Computed values

A (010)-oriented surface of SnSiO4 (Cmmm) (12.9 Å film) was studied in GGA-PBEsol, where its electron affinity χ equals 5.82 eV.
Within GGA-PBEsol, the (11-20) surface of wurtzite HgSe (P63mc) (4.3 Å film) is found to have an electron affinity χ of 4.04 eV.
The (110) surface of HfMoN2O2 (C2/m) (11.2 Å film) was studied in r2SCAN meta-GGA, where its electron affinity χ equals 4.46 eV.
Within GGA-PBE, the (11-20) surface of Cd2SeTe (P3m1) (8.9 Å film) is found to have an electron affinity χ of 3.97 eV.
A (010)-oriented surface of orthorhombic dicadmium stannate (14.9 Å film) was studied in DFT-LDA, where its electron affinity χ equals 5.50 eV.
Within revPBE, a two-dimensional structure of Sb2SeTe2 (under +0.75% of biaxial strain in its plane) (remark: doubtful) is found to have an electron affinity χ of 4.57 eV.
Within r2SCAN meta-GGA, a (11-20)-oriented surface of 2H-ScCuO2 (6.4 Å film) is found to have an electron affinity χ of 1.82 eV.
Within GGA-PBE, the (11-20) surface of ZnGePAs (R3m) (8.0 Å film) is found to have an electron affinity χ of 4.66 eV.
A (100)-oriented surface of perovskite lanthanum lutetium oxide (9.0 Å film) was studied in PBE+D3(BJ), where its electron affinity χ equals 2.22 eV.
Within GGA-PBE, the (010) surface of Ta2O5 (Cmmm) (6.6 Å film) is found to have an electron affinity χ of 3.70 eV. When Ta2O5 (phase not stated) is measured, the electron affinity is 3.2 eV.
Within r2SCAN+D3(BJ), a sheet of SnGeS4 (P2/m) (2 layers) is found to have an electron affinity χ of 5.65 eV.
Within r2SCAN meta-GGA, a (11-20)-oriented surface of Al2CS (R3m) (13.8 Å film) is found to have an electron affinity χ of 3.64 eV.
Within GGA-PBEsol, the (110) surface of CsCl-type CsH (Pm-3m) (21.8 Å film) is found to have an electron affinity χ of 0.71 eV.
Within DFT-LDA, a (100)-oriented surface of SnSi3 (P2/m) (5.7 Å film, hydrogen-capped) is found to have an electron affinity χ of 3.77 eV.
The (11-20) surface of BeMgO2 (P3m1) (9.1 Å film) was studied in GGA-PBEsol, where its electron affinity χ equals 1.92 eV.
Within HSE06@PBE, the (010) surface of monoclinic NaOH (P21/m) (8.4 Å film) is found to have an electron affinity χ of 1.38 eV.